Calculated properties

Q: What does r2SCAN-D4/SMD//B3LYP-D4 give for the aqueous cleavage of the Si-O bond of SiF3-OB(OH)3⁻ (a cluster model of borosilicate glass) by water (helped by H3PO4) (3 further explicit waters, etchant at 1 mol/L, associative path) (remark: this method missed its lab check)?
A: The G_rel of the 3rd intermediate (adduct, T = 25 °C, zero at isolated reactants) is -9.1 kJ/mol, the G(TS4) − G(separated reactants) for Si–O bond formation at 25 °C is 14.4 kJ/mol, the G(INT4, adduct) − G(separated reactants) at 25 °C is -9.5 kJ/mol, the relative Gibbs energy of transition state 5 (Si–O scission, 25 °C, separated reactants = 0) is 11.6 kJ/mol and the product-complex free energy at 25 °C, referenced to the free reactants is -15.9 kJ/mol.

Q: What does r2SCAN-D4/SMD//B3LYP-D4 give for H3PO4-mediated Ti–O bond scission in the TiO2 model cluster Ti(OH)3-OTi(OH)3 in water (3 further explicit waters, etchant at 1 mol/L, a path on which the metal first binds the new group) (remark: this method missed its lab check; includes the metal's uptake of water; the metal may hold too few waters; forms with a further bridge, which can be much lower, were left out)?
A: The free-energy change from the separated reactants to the third intermediate at 25 °C (scissile bond intact, incoming non-water group coordinated to the metal) is -17.4 kJ/mol and the product-complex free energy at 25 °C, referenced to the free reactants is 2.2 kJ/mol.

Task: estimate the LC-ωPBE-D3(BJ)/SMD//B3LYP-D4 result for the aqueous cleavage of the Si-O bond of Si(OSiH3)F2-OSiH3 (a cluster model of SiO2) by NH2OH (by its O) (3 further explicit waters, etchant at 1 mol/L, associative path) (remark: this method missed its lab check).
Answer: G_rel of the 3rd intermediate (adduct, T = 25 °C, zero at isolated reactants) 40.9 kJ/mol, G(INT4, adduct) − G(separated reactants) at 25 °C 38.6 kJ/mol, fourth transition-state free energy with respect to infinitely separated reactants (silicon–oxygen bond cleavage, 25 °C) 45.1 kJ/mol and product-complex free energy at 25 °C, referenced to the free reactants 15.0 kJ/mol

Q: What does ωB97M-V/C-PCM//B3LYP-D4 give for ethylenediamine-assisted hydrolysis of the Si–N bond in the silicon nitride cluster model Si(NH2)3-NHSiH3 in aqueous solution (3 further explicit waters, etchant at 1 mol/L, associative path) (remark: this method missed its lab check)?
A: The G_rel of the 3rd intermediate (adduct, T = 25 °C, zero at isolated reactants) is 6.1 kJ/mol, the Gibbs free energy of the fourth transition state (H transfer) relative to the separated reactants at 25 °C is 79.6 kJ/mol, the G(INT4, adduct) − G(separated reactants) at 25 °C is 66.3 kJ/mol, the Gibbs free energy of the fifth intermediate (adduct) relative to the separated reactants at 25 °C is 38.4 kJ/mol, the Gibbs free energy of TS6 (Si-N bond cleavage) relative to the separated reactants at 25 °C is 51.5 kJ/mol and the product-complex free energy at 25 °C, referenced to the free reactants is -9.5 kJ/mol.

Q: What does ωB97M-V/SMD//B3LYP-D4 give for the aqueous cleavage of the Zr-O bond of Zr(OH)3-OZr(OH)3 (a cluster model of ZrO2) by HF2⁻ (3 further explicit waters, etchant at 1 mol/L, a path on which the metal first binds the new group) (remark: this method missed its lab check; includes the metal's uptake of water; the metal may hold too few waters; forms with a further bridge, which can be much lower, were left out)?
A: The free-energy change from the separated reactants to the third intermediate at 25 °C (scissile bond intact, incoming non-water group coordinated to the metal) is -123.7 kJ/mol, the free energy of TS4 (2 hydrogen transfers) relative to the isolated reactants at 25 °C is -79.1 kJ/mol, the Gibbs energy of the fourth intermediate relative to the separated reactants (with the bond whole and a new group other than water on the metal, 25 °C) is -89.0 kJ/mol, the relative Gibbs energy of transition state 5 (Zr–O scission, 25 °C, separated reactants = 0) is -72.2 kJ/mol and the product-complex free energy at 25 °C, referenced to the free reactants is -104.8 kJ/mol.

Q: What does PBE0-D3(BJ)/SMD//B3LYP-D4 give for the aqueous cleavage of the Si-N bond of Si(NH2)3-N(SiH3)2 (a cluster model of silicon nitride) by NH2OH (by its O) (3 further explicit waters, etchant at 1 mol/L, associative path) (remark: this method missed its lab check)?
A: The G_rel of the 3rd intermediate (adduct, T = 25 °C, zero at isolated reactants) is -0.3 kJ/mol, the fourth transition-state free energy with respect to infinitely separated reactants (silicon–nitrogen bond cleavage, 25 °C) is 64.2 kJ/mol and the product-complex free energy at 25 °C, referenced to the free reactants is -21.9 kJ/mol.

Task: estimate the ωB97M-V/SMD//B3LYP-D4 result for the aqueous scission of the silicon–nitrogen bond in Si(NH2)3-N(CH3)SiH3 (a molecular model for SiCN) by HF in the presence of H3O⁺ (3 further explicit waters, etchant at 1 mol/L, its parts already together, associative path) (remark: this method missed its lab check).
Answer: G_rel of the 3rd intermediate (adduct, T = 25 °C, zero at isolated reactants) -155.7 kJ/mol, G(INT4, adduct) − G(separated reactants) at 25 °C -121.7 kJ/mol, G_rel (TS5, H transfer, 25 °C, zero at separated reactants) -118.5 kJ/mol, Gibbs free energy of the fifth intermediate (adduct) relative to the separated reactants at 25 °C -132.1 kJ/mol, Gibbs free energy of TS6 (Si-N bond cleavage) relative to the separated reactants at 25 °C -113.8 kJ/mol and product-complex free energy at 25 °C, referenced to the free reactants -207.2 kJ/mol

Q: What does ωB97M-V/C-PCM//B3LYP-D4 give for the attack of HF2⁻(aq) that breaks the Al–O bond of Al(OH)2(H2O)-OSi(OH)3 (a cluster representing aluminum silicate) (3 further explicit waters, etchant at 1 mol/L, a path on which the metal first binds the new group) (remark: this method missed its lab check; includes the metal's uptake of water; the metal may hold too few waters; forms with a further bridge, which can be much lower, were left out)?
A: The free-energy change from the separated reactants to the third intermediate at 25 °C (scissile bond intact, incoming non-water group coordinated to the metal) is -60.3 kJ/mol and the product-complex free energy at 25 °C, referenced to the free reactants is -70.7 kJ/mol.

Task: estimate the DLPNO-CCSD(T)/CBS//B3LYP-D4 plus ωB97M-V/SMD solvation result for the aqueous cleavage of the Si-H bond of Si(NH2)3-H (a cluster model of hydrogen-rich nitride or polysilazane) by water (3 further explicit waters, in pure water, associative path) (remark: this method missed its lab check).
Answer: ΔG(INT3) vs. separated reactants (bond broken, new group on the center, 25 °C) 4.8 kJ/mol, Gibbs free energy of the fourth transition state (H transfer) relative to the separated reactants at 25 °C 9.2 kJ/mol and product-complex free energy at 25 °C, referenced to the free reactants -101.2 kJ/mol

Q: What does ωB97M-V/SMD//B3LYP-D4 give for the aqueous cleavage of the Sn-O bond of Sn(CH3)(OH)2-OSn(OH)2CH3 (a cluster model of a tin-oxo resist) by HF2⁻ with NH4⁺ (3 further explicit waters, etchant at 1 mol/L, its parts already together, a path on which the metal first binds the new group) (remark: this method missed its lab check; includes the metal's uptake of water; the metal may hold too few waters; forms with a further bridge, which can be much lower, were left out)?
A: The free-energy change from the separated reactants to the third intermediate at 25 °C (scissile bond intact, incoming non-water group coordinated to the metal) is -44.9 kJ/mol, the fourth transition-state free energy with respect to infinitely separated reactants (tin–oxygen bond cleavage, 25 °C) is -24.4 kJ/mol and the product-complex free energy at 25 °C, referenced to the free reactants is -38.9 kJ/mol.

Q: What does PBE0-D3(BJ)/SMD//B3LYP-D4 give for the Si(NH2)2(OH)-OSiH3 + HF2⁻ reaction in water (Si–O cleavage, silicon oxynitride cluster model) (3 further explicit waters, etchant at 1 mol/L, associative path) (remark: this method missed its lab check)?
A: The G_rel of the 3rd intermediate (adduct, T = 25 °C, zero at isolated reactants) is -28.3 kJ/mol, the fourth transition-state free energy with respect to infinitely separated reactants (silicon–oxygen bond cleavage, 25 °C) is 37.5 kJ/mol and the product-complex free energy at 25 °C, referenced to the free reactants is -27.0 kJ/mol.

Q: What does LC-ωPBE-D3(BJ)/SMD//B3LYP-D4 give for the aqueous silicon oxynitride etch step in which water breaks the Si-N bond of the model cluster Si(OSiH3)2(NH2)-NHSiH3 with the help of H3PO4 (3 further explicit waters, etchant at 1 mol/L, associative path) (remark: this method missed its lab check)?
A: The G_rel of the 3rd intermediate (adduct, T = 25 °C, zero at isolated reactants) is -29.9 kJ/mol, the free energy of TS4 (2 hydrogen transfers) relative to the isolated reactants at 25 °C is -26.6 kJ/mol, the G(INT4, adduct) − G(separated reactants) at 25 °C is -36.2 kJ/mol, the relative Gibbs energy of transition state 5 (Si–O scission, 25 °C, separated reactants = 0) is -2.0 kJ/mol, the Gibbs free energy of the fifth intermediate (adduct) relative to the separated reactants at 25 °C is -27.1 kJ/mol and the Gibbs free energy of TS6 (Si-N bond cleavage) relative to the separated reactants at 25 °C is -0.1 kJ/mol.

Task: estimate the LC-ωPBE-D3(BJ)/SMD//B3LYP-D4 result for H3PO4-mediated Si–N bond scission in the SiCN model cluster Si(CH3)(NH2)2-NHSiH3 in water (3 further explicit waters, etchant at 1 mol/L, associative path) (remark: this method missed its lab check).
Answer: G_rel of the 3rd intermediate (adduct, T = 25 °C, zero at isolated reactants) -27.2 kJ/mol, free energy of TS4 (2 hydrogen transfers) relative to the isolated reactants at 25 °C -20.1 kJ/mol, G(INT4, adduct) − G(separated reactants) at 25 °C -48.3 kJ/mol, relative Gibbs energy of transition state 5 (Si–N scission, 25 °C, separated reactants = 0) -29.0 kJ/mol and product-complex free energy at 25 °C, referenced to the free reactants -90.6 kJ/mol

Task: estimate the ωB97M-V/SMD//B3LYP-D4 result for Si–O bond cleavage in SiF3-OPO(OH)2 (a cluster model of phosphosilicate glass) by HF in aqueous solution (3 further explicit waters, etchant at 1 mol/L, associative path) (remark: this method missed its lab check).
Answer: G_rel of the 3rd intermediate (adduct, T = 25 °C, zero at isolated reactants) -26.9 kJ/mol, G_TS4 − ΣG(isolated reactants) at 25 °C (cleavage of the Si–O bond and transfer of H) -25.7 kJ/mol and product-complex free energy at 25 °C, referenced to the free reactants -33.2 kJ/mol

Q: What does LC-ωPBE-D3(BJ)/SMD//B3LYP-D4 give for HF-mediated Si–N bond breaking with H3O⁺ participation in the Si(NH2)3-NHSi(NH2)3 cluster model of SiN_x in aqueous media (3 further explicit waters, etchant at 1 mol/L, its parts already together, associative path) (remark: this method missed its lab check)?
A: The G_rel of the 3rd intermediate (adduct, T = 25 °C, zero at isolated reactants) is -107.1 kJ/mol, the Gibbs free energy of the fourth transition state (H transfer) relative to the separated reactants at 25 °C is -104.3 kJ/mol, the G(INT4, adduct) − G(separated reactants) at 25 °C is -132.1 kJ/mol, the G_rel (TS5, H transfer, 25 °C, zero at separated reactants) is -129.6 kJ/mol, the Gibbs free energy of the fifth intermediate (adduct) relative to the separated reactants at 25 °C is -169.0 kJ/mol and the relative Gibbs energy of adduct IM6 at 25 °C (separated reactants = 0) is -133.9 kJ/mol.

Q: What does r2SCAN-D4/SMD//B3LYP-D4 give for the Si–N bond-breaking reaction between H2F3⁻ and a cluster mimicking silicon nitride (Si(NH2)2F-NHSiH3) under aqueous conditions (3 further explicit waters, etchant at 1 mol/L, associative path) (remark: this method missed its lab check)?
A: The G_rel of the 3rd intermediate (adduct, T = 25 °C, zero at isolated reactants) is -58.2 kJ/mol, the free energy of TS4 (2 hydrogen transfers) relative to the isolated reactants at 25 °C is -51.7 kJ/mol, the G(INT4, adduct) − G(separated reactants) at 25 °C is -69.8 kJ/mol, the free energy at 25 °C of the 5th transition state, with 2 H transfers, taking the separated reactants as zero is -51.6 kJ/mol, the Gibbs free energy of the fifth intermediate (adduct) relative to the separated reactants at 25 °C is -89.6 kJ/mol and the Gibbs free energy of TS6 (Si-N bond cleavage) relative to the separated reactants at 25 °C is -47.3 kJ/mol.

Q: What does LC-ωPBE-D3(BJ)/SMD//B3LYP-D4 give for aqueous-phase scission of the yttrium–oxygen bond in YCl2(H2O)-OY(OH)2(H2O) (a molecular model for Y2O3) by the HF2⁻ ion (3 further explicit waters, etchant at 1 mol/L, a path on which the metal first binds the new group) (remark: this method missed its lab check; includes the metal's uptake of water; the metal may hold too few waters; forms with a further bridge, which can be much lower, were left out)?
A: The free-energy change from the separated reactants to the third intermediate at 25 °C (scissile bond intact, incoming non-water group coordinated to the metal) is -124.0 kJ/mol, the fourth transition-state free energy with respect to infinitely separated reactants (yttrium–oxygen bond cleavage, 25 °C) is -109.9 kJ/mol and the product-complex free energy at 25 °C, referenced to the free reactants is -113.8 kJ/mol.

Q: What does PBE0-D3(BJ)/SMD//B3LYP-D4 give for the aqueous cleavage of the Si-O bond of Si(NHSiH3)2(OH)-OSiH3 (a cluster model of silicon oxynitride) by HF with H3O⁺ (3 further explicit waters, etchant at 1 mol/L, its parts already together, associative path) (remark: this method missed its lab check)?
A: The G_rel of the 3rd intermediate (adduct, T = 25 °C, zero at isolated reactants) is -23.9 kJ/mol, the G(INT4, adduct) − G(separated reactants) at 25 °C is 3.6 kJ/mol, the relative Gibbs energy of transition state 5 (Si–O scission, 25 °C, separated reactants = 0) is 16.9 kJ/mol and the product-complex free energy at 25 °C, referenced to the free reactants is -10.7 kJ/mol.

Task: estimate the LC-ωPBE-D3(BJ)/SMD//B3LYP-D4 result for Si–N scission by HF2⁻(aq) in SiH2(NH2)-NHSiH3 (H-rich nitride/polysilazane cluster model) (3 further explicit waters, etchant at 1 mol/L, associative path) (remark: this method missed its lab check).
Answer: G_rel of the 3rd intermediate (adduct, T = 25 °C, zero at isolated reactants) -3.6 kJ/mol and product-complex free energy at 25 °C, referenced to the free reactants -41.1 kJ/mol

Task: estimate the ωB97M-V/SMD//B3LYP-D4 result for neutral Si–N hydrolysis of Si(NH2)2F-NHSiH3 (Si3N4 cluster model) in water (3 further explicit waters, in pure water, associative path) (remark: this method missed its lab check).
Answer: G_rel of the 3rd intermediate (adduct, T = 25 °C, zero at isolated reactants) 27.3 kJ/mol, G(INT4, adduct) − G(separated reactants) at 25 °C 6.0 kJ/mol and product-complex free energy at 25 °C, referenced to the free reactants -58.1 kJ/mol

Task: estimate the ωB97M-V/SMD//B3LYP-D4 result for the aqueous cleavage of the Si-N bond of SiH2(NH2)-NHSiH3 (a cluster model of hydrogen-rich nitride or polysilazane) by F⁻ (3 further explicit waters, etchant at 1 mol/L, associative path) (remark: this method missed its lab check).
Answer: G_rel of the 3rd intermediate (adduct, T = 25 °C, zero at isolated reactants) 29.6 kJ/mol, Gibbs free energy of the fourth transition state (H transfer) relative to the separated reactants at 25 °C 50.6 kJ/mol, G(INT4, adduct) − G(separated reactants) at 25 °C 42.8 kJ/mol, relative Gibbs energy of transition state 5 (Si–N scission, 25 °C, separated reactants = 0) 44.1 kJ/mol and product-complex free energy at 25 °C, referenced to the free reactants -3.3 kJ/mol

Q: What does ωB97M-V/SMD//B3LYP-D4 give for SiF3–OSi(OH)3 + H2O (aqueous Si–O cleavage assisted by NH3, SiO2 cluster model) (3 further explicit waters, etchant at 1 mol/L, associative path) (remark: this method missed its lab check)?
A: The G_rel of the 3rd intermediate (adduct, T = 25 °C, zero at isolated reactants) is -25.4 kJ/mol, the free energy of TS4 (3 hydrogen transfers) relative to the isolated reactants at 25 °C is 14.8 kJ/mol, the G(INT4, adduct) − G(separated reactants) at 25 °C is 3.6 kJ/mol, the relative Gibbs energy of transition state 5 (Si–O scission, 25 °C, separated reactants = 0) is 7.1 kJ/mol and the product-complex free energy at 25 °C, referenced to the free reactants is -42.2 kJ/mol.

Q: What does ωB97M-V/C-PCM//B3LYP-D4 give for the aqueous cleavage of the Si-N bond of Si(NH2)2F-NHSiH3 (a cluster model of silicon nitride) by H3PO4 (4 further explicit waters, etchant at 1 mol/L, associative path) (remark: this method missed its lab check)?
A: The G_rel of the 3rd intermediate (adduct, T = 25 °C, zero at isolated reactants) is -49.5 kJ/mol, the G(INT4, adduct) − G(separated reactants) at 25 °C is -59.7 kJ/mol, the free energy at 25 °C of the 5th transition state, with 2 H transfers, taking the separated reactants as zero is -47.6 kJ/mol, the Gibbs free energy of the fifth intermediate (adduct) relative to the separated reactants at 25 °C is -80.9 kJ/mol, the Gibbs free energy of TS6 (Si-N bond cleavage) relative to the separated reactants at 25 °C is -40.9 kJ/mol and the product-complex free energy at 25 °C, referenced to the free reactants is -84.2 kJ/mol.

Q: What does ωB97M-V/SMD//B3LYP-D4 give for the aqueous cleavage of the Al-O bond of Al(OH)2(H2O)-OSi(OH)3 (a cluster model of a silicate of Al) by H2O2 (keeping its O-O bond) (3 further explicit waters, etchant at 1 mol/L, a path on which the metal first binds the new group) (remark: this method missed its lab check; includes the metal's uptake of water; the metal may hold too few waters; forms with a further bridge, which can be much lower, were left out)?
A: The free-energy change from the separated reactants to the third intermediate at 25 °C (scissile bond intact, incoming non-water group coordinated to the metal) is 31.9 kJ/mol, the fourth transition-state free energy with respect to infinitely separated reactants (aluminum–oxygen bond cleavage, 25 °C) is 49.7 kJ/mol and the product-complex free energy at 25 °C, referenced to the free reactants is 22.2 kJ/mol.

Q: What does ωB97M-V/SMD//B3LYP-D4 give for aqueous-phase Si–N bond breaking by HCl in silicon nitride modeled by the SiF3-N(SiH3)2 cluster (3 further explicit waters, etchant at 1 mol/L, its parts already together, associative path) (remark: this method missed its lab check)?
A: The G_rel of the 3rd intermediate (adduct, T = 25 °C, zero at isolated reactants) is 14.8 kJ/mol, the Gibbs energy of the fourth transition state relative to the separated reactants (Si-Cl forms and H transfer, 25 °C) is 49.0 kJ/mol, the G(INT4, adduct) − G(separated reactants) at 25 °C is 33.0 kJ/mol, the relative Gibbs energy of transition state 5 (Si–N scission, 25 °C, separated reactants = 0) is 42.5 kJ/mol and the product-complex free energy at 25 °C, referenced to the free reactants is 4.5 kJ/mol.

Task: estimate the r2SCAN-D4/SMD//B3LYP-D4 result for Si(OH)F2–OSiH3 + H2O (aqueous Si–O cleavage assisted by HF, SiO2 cluster model) (3 further explicit waters, etchant at 1 mol/L, associative path) (remark: this method missed its lab check).
Answer: G_rel of the 3rd intermediate (adduct, T = 25 °C, zero at isolated reactants) 44.2 kJ/mol, fourth transition-state free energy with respect to infinitely separated reactants (silicon–oxygen bond cleavage, 25 °C) 47.3 kJ/mol and product-complex free energy at 25 °C, referenced to the free reactants 19.4 kJ/mol

Task: estimate the DLPNO-CCSD(T)/CBS//B3LYP-D4 plus ωB97M-V/SMD solvation result for Si–N scission by HF2⁻(aq) in SiH(NH2)2-NHSiH3 (H-rich nitride/polysilazane cluster model) (3 further explicit waters, etchant at 1 mol/L, associative path) (remark: this method missed its lab check).
Answer: G_rel of the 3rd intermediate (adduct, T = 25 °C, zero at isolated reactants) 21.6 kJ/mol, fourth transition-state free energy with respect to infinitely separated reactants (silicon–nitrogen bond cleavage, 25 °C) 33.4 kJ/mol and product-complex free energy at 25 °C, referenced to the free reactants -43.4 kJ/mol

Task: estimate the LC-ωPBE-D3(BJ)/SMD//B3LYP-D4 result for the aqueous cleavage of the Hf-N bond of Hf(OH)3-NH2 (a cluster model of the oxidised surface of a nitride of Hf) by H2O2 (keeping its O-O bond) (3 further explicit waters, etchant at 1 mol/L, a path on which the metal first binds the new group) (remark: this method missed its lab check; includes the metal's uptake of water; the metal may hold too few waters).
Answer: free-energy change from the separated reactants to the third intermediate at 25 °C (scissile bond intact, incoming non-water group coordinated to the metal) -135.1 kJ/mol, fourth transition-state free energy with respect to infinitely separated reactants (hafnium–nitrogen bond cleavage, 25 °C) -81.6 kJ/mol and product-complex free energy at 25 °C, referenced to the free reactants -118.2 kJ/mol

Q: What does ωB97M-V/SMD//B3LYP-D4 give for the breaking of the Si–N bond of Si(NH2)2-NH by a water molecule with the aid of H3PO4 in aqueous medium (silicon nitride modeled as the ring cluster Si(NH2)2NH(SiH2NH)) (3 further explicit waters, etchant at 1 mol/L, associative path) (remark: this method missed its lab check)?
A: The G_rel of the 3rd intermediate (adduct, T = 25 °C, zero at isolated reactants) is -63.3 kJ/mol, the Gibbs energy of the fourth transition state relative to the separated reactants (Si-O forms and H transfer, 25 °C) is -32.0 kJ/mol, the G(INT4, adduct) − G(separated reactants) at 25 °C is -107.4 kJ/mol, the relative Gibbs energy of transition state 5 (Si–O scission, 25 °C, separated reactants = 0) is -21.8 kJ/mol, the Gibbs free energy of the fifth intermediate (adduct) relative to the separated reactants at 25 °C is -75.3 kJ/mol and the Gibbs free energy of TS6 (Si-N bond cleavage) relative to the separated reactants at 25 °C is -66.8 kJ/mol.

Task: estimate the PBE0-D3(BJ)/SMD//B3LYP-D4 result for aqueous-phase Si–N bond breaking by H3PO4 in silicon nitride modeled by the Si(NH2)3-N(SiH3)2 cluster (3 further explicit waters, etchant at 1 mol/L, associative path) (remark: this method missed its lab check).
Answer: G_rel of the 3rd intermediate (adduct, T = 25 °C, zero at isolated reactants) -37.4 kJ/mol, Gibbs energy of the fourth transition state relative to the separated reactants (Si-O forms and H transfer, 25 °C) -15.5 kJ/mol, G(INT4, adduct) − G(separated reactants) at 25 °C -101.1 kJ/mol, free energy at 25 °C of the 5th transition state, with 2 H transfers, taking the separated reactants as zero -37.1 kJ/mol, Gibbs free energy of the fifth intermediate (adduct) relative to the separated reactants at 25 °C -48.5 kJ/mol and Gibbs free energy of TS6 (Si-N bond cleavage) relative to the separated reactants at 25 °C -38.5 kJ/mol

Task: estimate the ωB97M-V/C-PCM//B3LYP-D4 result for HCl-mediated Si–O bond scission in the SiO2 model cluster SiF3-OSiH3 in water (3 further explicit waters, etchant at 1 mol/L, its parts already together, associative path) (remark: this method missed its lab check).
Answer: G_rel of the 3rd intermediate (adduct, T = 25 °C, zero at isolated reactants) 52.8 kJ/mol, G_TS4 − ΣG(isolated reactants) at 25 °C (cleavage of the Si–O bond and transfer of H) 87.7 kJ/mol and product-complex free energy at 25 °C, referenced to the free reactants 62.4 kJ/mol

Q: What does LC-ωPBE-D3(BJ)/SMD//B3LYP-D4 give for the aqueous scission of the silicon–oxygen bond in Si(OSiH3)(OH)2-OSiH3 (a molecular model for SiO2) by HF in the presence of H3O⁺ (3 further explicit waters, etchant at 1 mol/L, its parts already together, associative path) (remark: this method missed its lab check)?
A: The G_rel of the 3rd intermediate (adduct, T = 25 °C, zero at isolated reactants) is 38.5 kJ/mol, the fourth transition-state free energy with respect to infinitely separated reactants (silicon–oxygen bond cleavage, 25 °C) is 48.0 kJ/mol and the product-complex free energy at 25 °C, referenced to the free reactants is 25.9 kJ/mol.